clean monoclinic WO3(001), reaction WF6 → WF5* + F* (dissociative adsorption), in-plane supercell area 1.08 nm² by HSE06-D3(BJ)//r2SCAN+rVV10 (remark: r2SCAN+rVV10 missed its lab check on barriers) -> activation barrier relative to the adsorbed state 0.75 eV, energy of the transition state above the separated reactants 0.07 eV, activation energy of the reverse reaction 0.38 eV, overall kinetic barrier (largest cumulative energy climb between any state and a later one) 0.75 eV
non-crystalline Na2Si2O5, one H2 molecule, at one cell's bottleneck, in a ring of 2 Na, 4 Si and 6 O atoms, centred 2.25 Å from the nearest atom of the undisturbed glass, closest contact H to O 2.10 Å by transition-state theory on r2SCAN+rVV10 (remark: not checked against measurements; a learned potential made the glass; one of the path's saddles is unconfirmed, so the barrier may be too low; uncertain by an order of magnitude or more; a real film may be far more permeable) -> common logarithm of that cell's permeation coefficient in mol/(m s Pa) for a dilute gas at 25 °C -21.7, common logarithm of that cell's permeation coefficient in mol/(m s Pa) for a dilute gas at 200 °C -18.5, common logarithm of that cell's permeation coefficient in mol/(m s Pa) for a dilute gas at 400 °C -16.9